## tetragonal Ca2ZrRuO6 (calcium zirconium ruthenium oxide) [No. 123]
r2SCAN meta-GGA results
formation energy per atom: -2.69 eV per atom

## monoclinic Si2GeC [No. 8], +2% axial strain along [010] at fixed cross-section
GGA-PBEsol results
mean NN distance: 2.048 Å
shortest C–neighbor distance in the first coordination shell: 1.903 Å
maximum first-shell C–neighbour separation r_max: 2.059 Å